- SrCaAu2Ga2 [P-3m1], -2% uniaxial strain along [0001]: PBEsol+D3(BJ)+SOC (remark: doubtful: the k-mesh, or the interpolation on it, may be too coarse) density of states within about 0.2 eV of the Fermi level 0.555 states/eV per atom